First-principles data

Within HSE06 on r²SCAN geometries, a Ga atom (bonded to 4 O; 3.24 Å from the defect) at an O vacancy holding one H (charge +1; as H on metal; the missing O was bonded to 2 Ga and 2 Zn; nearest metals Ga at 1.9 Å, Zn at 2.0 Å, Zn at 2.3 Å, Ga at 2.4 Å and Ga at 3.2 Å) in amorphous GaZnO_x (Ga/Zn = 5/1) (remark: such values missed their lab check; a learned potential made the glass) is found to have a quadrupole interaction constant C_Q of the ⁷¹Ga nucleus of 10.7 MHz.
A Ga atom (bonded to 5 O; 3.42 Å from the defect) at an O vacancy (charge 0; the missing O was bonded to 3 In and 1 Zn; nearest metals In at 1.7 Å, In at 2.1 Å, Zn at 2.3 Å, In at 2.4 Å and Zn at 3.3 Å) in amorphous In-Ga-Zn oxide (In:Ga:Zn = 4:1:1) was studied in DFT (r2SCAN) (remark: such values missed their lab check; a learned potential made the glass; it may ionize in a larger cell; the sign means little, as η is near 1), where its quadrupole interaction constant C_Q of the ⁷¹Ga nucleus equals 12.4 MHz and its asymmetry ηQ of the quadrupole coupling tensor equals 0.91.
Within HSE06 on r²SCAN geometries, a Ga atom (bonded to 4 O; to 5 O without the defect; 2.03 Å from the defect) at an O vacancy (charge +2; the missing O was bonded to 1 In and 2 Ga; nearest metals In at 1.9 Å, Ga at 2.0 Å, Ga at 2.1 Å, In at 3.3 Å and In at 3.4 Å) in amorphous In-Ga oxide (In:Ga = 1:2) (remark: such values missed their lab check; a learned potential made the glass; includes a lasting rearrangement of the glass; the sign means little, as η is near 1) is found to have a quadrupole interaction constant C_Q of the ⁷¹Ga nucleus of -13.5 MHz.
A Ga atom (bonded to 4 O; 3.41 Å from the defect) at an O vacancy holding one H (charge -1; as H on metal; the missing O was bonded to 3 Ga; nearest metals Ga at 1.6 Å, Ga at 1.8 Å, Ga at 2.1 Å, Ga at 3.4 Å and Ga at 3.6 Å) in amorphous oxide with a metal composition of In:Ga:Zn = 1:3:2 was studied in HSE06 on r²SCAN geometries (remark: such values missed their lab check; a learned potential made the glass; metals trap two of the electrons, and in HSE06 such forms are almost never as stable as charge +1), where its quadrupole interaction constant C_Q of the ⁷¹Ga nucleus equals 33.2 MHz.
A Ga atom (bonded to 4 O; 3.03 Å from the defect) at an O vacancy (charge +2; the missing O was bonded to 3 In and 1 Ga; nearest metals In at 2.4 Å, In at 2.4 Å, In at 2.7 Å, Ga at 3.0 Å and Ga at 3.5 Å) in amorphous In-Ga oxide (In:Ga = 3:1) was studied in LAK on r²SCAN geometries (remark: such values missed their lab check; a learned potential made the glass; includes a lasting rearrangement of the glass), where its quadrupole interaction constant C_Q of the ⁷¹Ga nucleus equals 17.1 MHz.
Within HSE06 on r²SCAN geometries, a Ga atom (with a share of the trapped electrons; neighbours O at 1.82, 1.91 and 2.03 Å; nearest metal Zn at 2.49 Å; 2.35 Å from the defect) at an O vacancy (charge 0; the missing O was bonded to 2 Ga and 1 Zn; nearest metals Ga at 2.1 Å, Ga at 2.4 Å, Zn at 2.6 Å, In at 3.6 Å and In at 3.6 Å) in amorphous InGaZnO4 of low density (4.75 g/cm³) (remark: such values missed their lab check; a learned potential made the glass) is found to have a quadrupole interaction constant C_Q of the ⁷¹Ga nucleus of -28.7 MHz and an asymmetry ηQ of the quadrupole coupling tensor of 0.61.
Within LAK on r²SCAN geometries, a Ga atom (neighbours O at 1.84, 1.86, 1.87 and 1.89 Å; nearest metal Ga at 3.02 Å; 3.1 Å from the defect) at interstitial H (charge +1; as a hydroxyl; nearest metals In at 2.7 Å, Ga at 2.7 Å, In at 2.7 Å, Ga at 2.8 Å and In at 2.9 Å) in amorphous InGaO_x (In/Ga = 1/1) (remark: such values missed their lab check; a learned potential made the glass; includes a lasting rearrangement of the glass) is found to have a quadrupole interaction constant C_Q of the ⁷¹Ga nucleus of -13.9 MHz and an asymmetry ηQ of the quadrupole coupling tensor of 0.43.
Within HSE06 on r²SCAN geometries, a Ga atom (bonded to 4 O; to 5 O without the defect; 3.82 Å from the defect) at interstitial H (charge +1; as a hydroxyl; nearest metals Ga at 2.3 Å, Ga at 2.4 Å, Ga at 2.5 Å, Ga at 2.8 Å and Ga at 3.4 Å) in amorphous InGaO_x (In/Ga = 1/5) (remark: such values missed their lab check; a learned potential made the glass; includes a lasting rearrangement of the glass; the sign means little, as η is near 1) is found to have a quadrupole interaction constant C_Q of the ⁷¹Ga nucleus of 24.2 MHz.
A Ga atom (with a share of the trapped electrons; neighbours O at 1.86, 1.90 and 1.98 Å; nearest metal Ga at 2.36 Å; 3.91 Å from the defect) at an O vacancy holding one H (charge -1; as H on metal; the missing O was bonded to 3 Ga; nearest metals Ga at 1.6 Å, Ga at 1.9 Å, Ga at 2.4 Å, Ga at 3.2 Å and Ga at 3.5 Å) in non-crystalline Ga2O3 was studied in DFT (r2SCAN) (remark: such values missed their lab check; a learned potential made the glass; metals trap two of the electrons, and in HSE06 such forms are almost never as stable as charge +1), where its quadrupole interaction constant C_Q of the ⁷¹Ga nucleus equals 28.0 MHz and its asymmetry ηQ of the quadrupole coupling tensor equals 0.70.
Within HSE06 on r²SCAN geometries, a Ga atom (bonded to 4 O; 2.97 Å from the defect) at interstitial H (charge +1; as a hydroxyl; nearest metals Zn at 2.5 Å, In at 2.7 Å, Ga at 2.8 Å, Ga at 3.0 Å and In at 3.1 Å) in amorphous oxide with a metal composition of In:Ga:Zn = 3:1:2 (remark: such values missed their lab check; a learned potential made the glass; the structure isn't a minimum in HSE06) is found to have a quadrupole interaction constant C_Q of the ⁷¹Ga nucleus of 14.1 MHz.
Within HSE06 on r²SCAN geometries, a Ga atom (bonded to 4 O; 2.12 Å from the defect) at an O vacancy (charge +2; the missing O was bonded to 1 In and 2 Ga; nearest metals In at 1.8 Å, Ga at 2.1 Å, Ga at 2.9 Å, Zn at 3.2 Å and Ga at 3.3 Å) in amorphous oxide with a metal composition of In:Ga:Zn = 1:2:1 (remark: such values missed their lab check; a learned potential made the glass) is found to have a quadrupole interaction constant C_Q of the ⁷¹Ga nucleus of 22.7 MHz.
Within DFT (r2SCAN), a Ga atom (bonded to 5 O; 3.25 Å from the defect) at an O vacancy holding two H (charge +2; as one H on metal and a hydroxyl; the missing O was bonded to 2 In, 1 Ga and 1 Zn; nearest metals Ga at 1.9 Å, Zn at 2.4 Å, In at 2.7 Å, In at 3.0 Å and In at 3.7 Å) in amorphous oxide with a metal composition of In:Ga:Zn = 3:2:1 (remark: such values missed their lab check; a learned potential made the glass) is found to have a quadrupole interaction constant C_Q of the ⁷¹Ga nucleus of 4.3 MHz and an asymmetry ηQ of the quadrupole coupling tensor of 0.73.
A Ga atom (bonded to 4 O at 1.82 to 2.00 Å) in amorphous oxide with a metal composition of In:Ga:Zn = 2:2:1 (defect-free, quenched sample 5) was studied in DFT (r2SCAN) (remark: such values missed their lab check; a learned potential made the glass), where its quadrupole interaction constant C_Q of the ⁷¹Ga nucleus equals 25.2 MHz and its asymmetry ηQ of the quadrupole coupling tensor equals 0.61.
A Ga atom (bonded to 4 O; 3.26 Å from the defect) at an O vacancy (charge +2; the missing O was bonded to 1 Ga and 2 Zn; nearest metals Ga at 1.9 Å, Zn at 2.9 Å, Ga at 2.9 Å, Zn at 3.0 Å and Zn at 3.1 Å) in amorphous GaZnO_x (Ga/Zn = 2/1) was studied in DFT (r2SCAN) (remark: such values missed their lab check; a learned potential made the glass; the sign means little, as η is near 1), where its quadrupole interaction constant C_Q of the ⁷¹Ga nucleus equals -17.6 MHz and its asymmetry ηQ of the quadrupole coupling tensor equals 0.91.
A Ga atom (bonded to 4 O; 2.68 Å from the defect) at interstitial H (charge -1; as a hydroxyl; nearest metals Zn at 2.5 Å, In at 2.6 Å, In at 2.6 Å, Ga at 2.7 Å and Zn at 2.9 Å) in amorphous In-Ga-Zn oxide (In:Ga:Zn = 5:1:6) was studied in HSE06 on r²SCAN geometries (remark: such values missed their lab check; a learned potential made the glass; it may ionize in a larger cell; metals trap two of the electrons, and in HSE06 such forms are almost never as stable as charge +1), where its quadrupole interaction constant C_Q of the ⁷¹Ga nucleus equals 17.1 MHz.
A Ga atom (bonded to 4 O at 1.84 to 1.88 Å) in amorphous In-Ga-Zn oxide (In:Ga:Zn = 1:3:6) (defect-free, quenched sample 3) was studied in r²SCAN with semicore states (remark: such values missed their lab check; a learned potential made the glass), where its quadrupole interaction constant C_Q of the ⁷¹Ga nucleus equals 12.5 MHz.
Within DFT (r2SCAN), a Ga atom (bonded to 4 O; 2.85 Å from the defect) at interstitial H (charge -1; as a hydroxyl; nearest metals In at 2.5 Å, In at 2.8 Å, In at 2.8 Å, Ga at 2.8 Å and Zn at 2.9 Å) in amorphous oxide with a metal composition of In:Ga:Zn = 10:1:1 (remark: such values missed their lab check; a learned potential made the glass; it may ionize in a larger cell; metals trap two of the electrons, and in HSE06 such forms are almost never as stable as charge +1; includes a lasting rearrangement of the glass; the sign means little, as η is near 1) is found to have a quadrupole interaction constant C_Q of the ⁷¹Ga nucleus of -21.6 MHz and an asymmetry ηQ of the quadrupole coupling tensor of 0.95.
A Ga atom (bonded to 4 O at 1.80 to 1.86 Å) in amorphous oxide with a metal composition of In:Ga:Zn = 1:1:2 (defect-free, quenched sample 3) was studied in DFT (r2SCAN) (remark: such values missed their lab check; a learned potential made the glass), where its quadrupole interaction constant C_Q of the ⁷¹Ga nucleus equals 11.6 MHz and its asymmetry ηQ of the quadrupole coupling tensor equals 0.38.
Within DFT (r2SCAN), a Ga atom (bonded to 4 O at 1.83 to 1.88 Å) (the highest in coupling of 3 such) in amorphous Ga-Zn oxide (Ga:Zn = 1:2) (defect-free, quenched sample 2) (remark: such values missed their lab check; a learned potential made the glass) is found to have a quadrupole interaction constant C_Q of the ⁷¹Ga nucleus of 19.9 MHz and an asymmetry ηQ of the quadrupole coupling tensor of 0.68.
A Ga atom (bonded to 4 O; 3.75 Å from the defect) at interstitial H (charge +1; as a hydroxyl; nearest metals Zn at 2.4 Å, Zn at 2.4 Å, In at 2.6 Å, Zn at 2.8 Å and Zn at 2.9 Å) in amorphous oxide with a metal composition of In:Ga:Zn = 3:1:1 was studied in DFT (r2SCAN) (remark: such values missed their lab check; a learned potential made the glass), where its quadrupole interaction constant C_Q of the ⁷¹Ga nucleus equals -24.1 MHz and its asymmetry ηQ of the quadrupole coupling tensor equals 0.88.
Within DFT (r2SCAN), a Ga atom (bonded to 4 O; 3.96 Å from the defect) at interstitial H (charge +1; as a hydroxyl; nearest metals Ga at 2.4 Å, Ga at 2.4 Å, Ga at 2.9 Å, Ga at 3.1 Å and Ga at 3.7 Å) in amorphous Ga-Zn oxide (Ga:Zn = 1:1) (remark: such values missed their lab check; a learned potential made the glass) is found to have a quadrupole interaction constant C_Q of the ⁷¹Ga nucleus of 13.5 MHz and an asymmetry ηQ of the quadrupole coupling tensor of 0.04.
Within DFT (r2SCAN), a Ga atom (neighbours O at 1.81, 1.82, 1.86 and 2.00 Å; nearest metal Ga at 3.14 Å; 2.42 Å from the defect) at interstitial H (charge +1; as a hydroxyl; nearest metals Ga at 2.4 Å, Zn at 2.8 Å, In at 2.8 Å, In at 3.4 Å and In at 3.5 Å) in amorphous oxide with a metal composition of In:Ga:Zn = 2:3:1 (remark: such values missed their lab check; a learned potential made the glass) is found to have a quadrupole interaction constant C_Q of the ⁷¹Ga nucleus of 25.3 MHz and an asymmetry ηQ of the quadrupole coupling tensor of 0.14.
Within DFT (r2SCAN), a Ga atom (bonded to 4 O; 2.56 Å from the defect) at an O vacancy (charge +2; the missing O was bonded to 1 In and 2 Ga; nearest metals Ga at 2.3 Å, In at 2.5 Å, Ga at 2.6 Å, In at 3.1 Å and In at 3.6 Å) in amorphous oxide with a metal composition of In:Ga:Zn = 2:1:1 (remark: such values missed their lab check; a learned potential made the glass) is found to have a quadrupole interaction constant C_Q of the ⁷¹Ga nucleus of 22.7 MHz and an asymmetry ηQ of the quadrupole coupling tensor of 0.59.